{"compound": "Al(N(CH3)3) adsorbed on Al-terminated γ-TiAl(110)", "method": "RPBE//rev-vdW-DF2", "remark": "the same calculation in rev-vdW-DF2 missed its lab check", "formation energy ΔE_f with respect to solid aluminum and gaseous CH4, NH3 and H2 [eV]": 2.84}
{"compound": "Sb substituting for Si at the Σ3 (112)[1-10] symmetric tilt grain boundary in fluorite CoSi2", "system": "substituting for Si 1.2 Å from the boundary plane, one solute atom per 1.04 nm²", "method": "r²SCAN", "remark": "not checked against measurements", "segregation energy E_seg (zero: solute substituting in bulk CoSi2, negative: bound) [eV]": -0.02}
{"compound": "gaseous SiF3(NEtMe)", "system": "name: (ethylmethylamino)trifluorosilane", "method": "CCSD(T)//ωB97X-D3(BJ)", "remark": "not checked against measurements", "vertical ionisation energy (VIE) [eV]": 9.51, "adiabatic ionization potential [eV]": 8.88}
{"compound": "single gas-phase pair of neutral Si and Ge atoms", "system": "energies in the center-of-mass system, collision at zero impact parameter, lowest state found", "method": "scalar-relativistic CCSD(T)", "remark": "not checked against measurements", "internuclear separation at closest approach for E = 1 eV [Å]": 1.682, "internuclear separation at closest approach for E = 3 eV [Å]": 1.595, "internuclear separation at closest approach for E = 10 eV [Å]": 1.421, "internuclear separation at closest approach for E = 30 eV [Å]": 1.190, "internuclear separation at closest approach for E = 100 eV [Å]": 0.910, "internuclear separation at closest approach for E = 300 eV [Å]": 0.694}
{"compound": "amorphous SrTiO3", "system": "reaction Ti-O + H2O → Ti-OH + H-O of one molecule with one Ti-O bond, at one 1.8 Å bond picked for a low transition state, with the attacked Ti bonded to 5 O, and the leaving O to 1 Ti and 3 Sr at angles of 100°, 100° and 106° to the bond, in the product", "method": "r2SCAN+rVV10", "remark": "a learned potential made the glass; other bonds change too; the attacked bond doesn't fully break", "Bader atomic charge Q of the attacked titanium centre [e]": 2.31, "QTAIM charge of the leaving O atom [e]": -1.33, "Bader charge of the oxygen from the molecule [e]": -1.34, "q_Bader(transferred H) [e]": 0.59}
{"compound": "F-doped stepped Ru(10-15) (one dopant atom on the Ru site 0.8 Å below the surface)", "system": "F moves off-site on relaxation", "method": "RPBE on rescaled rev-vdW-DF2 geometries", "remark": "the same calculation in rev-vdW-DF2 missed its lab check on pure metals; metastable, as the impurity lies lower away from the site", "formation energy of substitutional F on the Ru site relative to HF(g) − 1/2 H2(g) and Ru(s) [eV]": 1.28, "solute segregation energy (zero at the corresponding site 3.9 Å deep, negative where this site is more stable) [eV]": -3.38}
{"compound": "gallium monoarsenide", "system": "Sn_As, most stable geometry for each charge state", "method": "r²SCAN", "diagonal component of the isotropic elastic dipole tensor, P_11 = P_22 = P_33 (charge state -1, E_F at VBM, positive for lattice expansion) [eV]": 5.8}
{"compound": "zinc-blende SiGe", "system": "N_Si, ordered phase of the alloy, minimum-energy defect configuration at each q", "method": "HSE06", "remark": "the same atoms are lower as another defect; not checked against measurements", "algebraically smallest eigenvalue of P_ij, the elastic dipole tensor, in the -1 charge state with E_F at the valence-band edge (positive if the crystal expands) [eV]": -16.1, "middle of the three eigenvalues of the elastic dipole P, charge state q = -1, Fermi level pinned at the VBM, P > 0 for expansion [eV]": -16.1, "most positive principal value of the elastic dipole tensor for charge state -1, Fermi level pinned at the VBM (positive for an expansive defect) [eV]": 3.7}
{"compound": "tetragonal lead(II) titanate", "space_group": "P4mm", "system": "Na_i, best-case growth conditions for incorporation, μ_Na = -1.66 eV with the elemental standard state as zero", "method": "r2SCAN with HSE06 band edges + a hydrogenic model with r2SCAN's band mass", "remark": "a lower state may be missing; not checked against measurements", "defect formation energy ΔH_D,q (q = 0, E_F = E_V) [eV]": 3.62}
{"compound": "beta-MoSi2", "space_group": "P6222", "system": "interstitial F", "method": "r²SCAN", "nearest-neighbour distance d_NN of F (neighbour: Si), charge -1 [Å]": 1.70}
{"compound": "In-Zn-O in the amorphous phase (In:Zn at. ratio 1:2)", "system": "In atom (neighbours O at 2.06, 2.08, 2.14, 2.19 and 2.20 Å; nearest metal In at 3.19 Å; 2.48 Å from the defect) at interstitial H (charge 0; as H on metal; nearest metals Zn at 1.7 Å, In at 2.1 Å, In at 2.5 Å, Zn at 2.9 Å and Zn at 3.0 Å)", "method": "r²SCAN", "remark": "a learned potential made the glass; the structure isn't a minimum in HSE06; this form is never the stable one in HSE06", "s-channel spin population in the atom's projector augmented-wave sphere [electrons]": -0.002, "p-orbital spin population in the atom's PAW sphere [electrons]": -0.002, "local d spin magnetization in the PAW sphere [electrons]": 0.001}
{"compound": "wurtzite AlN", "space_group": "P63mc", "system": "Al on N's site, charge -1, spin 1/2, about Cs symmetry, nucleus: Al with 3 N at 1.87 to 1.91 Å and 1 Al at 2.27 Å, 2.27 Å from the atom with the most spin, mean of 2 alike", "method": "r2SCAN on HSE06 geometries", "remark": "the isotropic part lacks core polarization", "isotropic hyperfine parameter a for ²⁷Al [MHz]": 225, "axial part b of the aluminum-27 hyperfine interaction (A∥ = A_iso + 2b) [MHz]": 22.3}
{"compound": "LaF3(0001)", "system": "ligand transfer F* + Si(CH3)4 → CH3* + SiF(CH3)3, which hands CH3 to a top La atom (originally bonded to 9 F), 1.33 nm² cell", "method": "HSE06-D3(BJ)//r2SCAN+rVV10", "remark": "not checked against measurements; includes a rearrangement after desorption; other bonds change too", "E_des of the gaseous product [eV]": 0.16}
{"compound": "initially unpassivated NiAl(110) with fluorine adsorbed to an areal density of 4.3 atoms/nm²", "system": "reaction 1/2 F2(g) → F(surface), 0.92 nm² surface cell", "method": "RPBE//r2SCAN+rVV10", "remark": "r2SCAN+rVV10 missed its lab check; a rebuilt layer, which a real surface needn't reach", "mean energy of reaction for building up this coverage from zero [eV]": -3.59, "average reaction energy from 1.1 per nm² to this coverage [eV]": -3.65}
{"compound": "Yb-doped tetragonal (P42/nmc) Hf0.5Zr0.5O2 with Yb on 6.25% of cation sites and compensating vacancies on 1.56% of O sites", "system": "σ = 0, single SQS configuration, Hf15Zr15Yb2O63", "method": "HSE06 on r2SCAN+rVV10 geometries", "remark": "not checked against measurements; 4f levels left out", "HOMO energy relative to the polar Pca2_1 phase, anion-aligned [eV]": -0.10, "ΔE_C relative to the polar Pca21 phase (aligned at the anions) [eV]": 0.77}
{"compound": "otherwise clean Si(001)-2×1 under −1.5% in-plane strain", "system": "reaction PH2* → PH* + H* (decomposition of an adsorbed fragment; the group's H moves to a surface Si atom that is two bonds from its site, and its P atom bonds to a surface Si atom that is two bonds from its site) at the two atoms of one dimer (Si-PH2 and Si-H), 2.29 nm² surface cell", "method": "HSE06-D3(BJ)//r2SCAN+rVV10", "remark": "r2SCAN+rVV10 missed its lab check on barriers; a bare dimer is flat rather than buckled in some state", "activation energy E_a [eV]": 1.03, "reverse barrier height E_b,rev [eV]": 1.28}
{"compound": "amorphous Ta2O5 with 4.7 OH/nm²", "system": "HfCl4 adsorbed on a full inhibitor layer of ethanol (bound by EtOH + OH* → C2H5O* + H2O; 4.7 per nm²), 1.27 nm² supercell", "method": "transition-state theory on HSE06-D3(BJ)//r2SCAN+rVV10", "remark": "not checked against measurements; one patch of a glass that a learned potential made; the slab has a lower form; with estimated vibrations", "log10[k_des,mol (s⁻¹)] at 150 °C": 11.1, "log10[k_des,mol (s⁻¹)] at 250 °C": 12.1, "log10[k_des,mol (s⁻¹)] at 350 °C": 12.8}
{"compound": "gaseous SiF2Br2", "system": "name: dibromodifluorosilane", "method": "ωB97M-V without VV10//ωB97X-D3(BJ)", "dipole moment [D]": 0.87, "isotropic static electronic polarizability [Å^3]": 9.51}
{"compound": "gallium(III) antimonide", "system": "Mo_i", "method": "r2SCAN+rVV10", "remark": "this charge state isn't settled", "nearest-neighbour distance d_NN of Mo (neighbour: Ga), charge +2 [Å]": 2.64}
{"compound": "gas-phase reaction Li(NMe2) → Li + NMe2", "method": "a collision-limit estimate on ωB97M-V//PBE0-D3(BJ)", "remark": "not checked against measurements", "upper limit of log10 k∞ (k∞ in s⁻¹) at 200 °C": -10.0, "upper limit of log10 k∞ (k∞ in s⁻¹) at 300 °C": -5.4, "upper limit of log10 k∞ (k∞ in s⁻¹) at 400 °C": -2.1}
{"compound": "gaseous COS", "system": "name: carbonyl sulfide", "method": "ωB97X-D3(BJ)", "C–O separation [Å]": 1.152, "C–S separation [Å]": 1.560, "oxygen–carbon–sulfur angle [deg]": 180}
{"compound": "splitting of chemisorbed SiF2I2 into adsorbed SiF2I and an iodine adatom on Si-terminated NbSi2(10-12)", "method": "harmonic transition-state theory on RPBE//rev-vdW-DF2", "remark": "the saddle is mainly another motion than the bond's breaking; the reactant is unbound in this method, so this means little", "log10 of the rate constant of the forward reaction in s⁻¹ at 200 °C": 9.9, "log10 of the rate constant of the forward reaction in s⁻¹ at 300 °C": 10.3, "log10 of the rate constant of the forward reaction in s⁻¹ at 400 °C": 10.7}
{"compound": "amorphous InGaZnO4 (cooled at 270 K/ps)", "method": "r²SCAN", "remark": "a learned potential made the glass", "In coordination number distribution, CN = 4 [%]": 3, "In coordination number distribution, CN = 5 [%]": 48, "In coordination number distribution, CN = 6 [%]": 48, "In coordination number distribution, CN = 7 [%]": 1}
{"compound": "c-boron nitride", "system": "Sb_B, neutral, defect concentration 1 × 10²⁰ cm⁻³", "method": "HSE06 (partly with r2SCAN force constants) + T-matrix and Boltzmann transport", "remark": "the same calculation in r2SCAN missed its lab check; from a small supercell, whose images affect the defect strongly", "lattice contribution to thermal conductivity at 300 K including boundary scattering with L_b = 20 nm [W m-1 K-1]": 49.7, "lattice contribution to thermal conductivity at 300 K including boundary scattering with L_b = 100 nm [W m-1 K-1]": 101, "lattice contribution to thermal conductivity at 300 K including boundary scattering with L_b = 1000 nm [W m-1 K-1]": 146}